| Crystal | Symmetry | System | Method | Formation energy per atom [eV per atom] | measured |
|---|---|---|---|---|---|
| BaF<sub>2</sub> | P4/nmm | - | r²SCAN | -4.13 | BaF2 (Fm-3m): formation enthalpy -1207.1 kJ/mol (298 K) |
| V7O3 | C2/m | no spin | r²SCAN | -1.27 | - |
| Sc<sub>4</sub>CoC<sub>2</sub>O | Pmma | - | r²SCAN | -1.20 | - |
| La<sub>3</sub>HgN | Pm-3m | - | r²SCAN | -0.91 | - |
| TiMoCl6 | C2 | - | r2SCAN+U+rVV10 | -1.60 | - |
| KTaN<sub>2</sub> | P6<sub>3</sub>/mmc | - | r2SCAN+rVV10 | -1.08 | - |
| Cs<sub>2</sub>MnTeO<sub>6</sub> | P-6m2 | - | r2SCAN+U | -1.64 | - |
| ordered LaAs<sub>0.25</sub>P<sub>0.75</sub> | R-3m | - | r²SCAN | -1.82 | - |
| BCT-ZnO | - | - | r²SCAN | -1.60 | ZnO (wurtzite, P63mc): formation enthalpy -350.5 kJ/mol (298.15 K) |
| NbSeCl | R3m | - | vdW-DF-cx | -1.20 | - |
| GdPtAu | Imm2 | - | r²SCAN | -0.94 | - |
| WMo3O12 | Pm | - | r²SCAN | -2.09 | - |
| YAsS | P4/nmm | - | r²SCAN | -1.78 | - |
| Tc<sub>6</sub>N | P-31m | - | r²SCAN | -0.05 | - |
| alpha-RbAlF<sub>4</sub> | P4/mbm | - | HSE06 | -3.50 | - |
| Sr<sub>7</sub>Pd | I4/m | - | r²SCAN | -0.13 | - |
| BiMoBO<sub>6</sub> | P2<sub>1</sub> | - | r2SCAN+rVV10 | -2.06 | - |
| Tl3CdF5 | P4/nmm | - | r2SCAN+rVV10 | -2.08 | - |
| LaLu<sub>3</sub>O<sub>6</sub> | Pmc2<sub>1</sub> | - | r²SCAN | -3.75 | - |
| orthorhombic TlBiXeO2 | Cmcm | - | r2SCAN+rVV10 | -0.86 | - |
| NaMnTiI<sub>7</sub> | P6<sub>3</sub>mc | - | PBE | -0.69 | - |
| Ba<sub>2</sub>SrSeO<sub>6</sub> | Fm-3m | - | HSE06 | -2.14 | - |
| LiTl<sub>2</sub>FeCl<sub>6</sub> | P-3m1 | - | r2SCAN+U+rVV10 | -1.33 | - |
| AuTe2Cl | Cmcm | - | r2SCAN+rVV10 | -0.23 | - |
| RbBa2I5 | Cmcm | - | PBE | -1.72 | - |
| BiO<sub>2</sub> | C2/c | - | r²SCAN | -1.10 | - |
| ScNiAl | Cmcm | - | PBE | -0.62 | - |
| ReMnB | Fmmm | - | r²SCAN | -0.32 | - |
| BaHS(OH) | Pnma | - | r2SCAN+rVV10 | -1.58 | - |
| Cs<sub>2</sub>CdTe<sub>2</sub> | Ibam | - | PBE | -0.92 | - |
| LiNiVO<sub>4</sub> | Imma | - | PBE+U | -2.11 | - |
| Hg<sub>2</sub>BF<sub>4</sub> | P-3m1 | - | r²SCAN | -2.17 | - |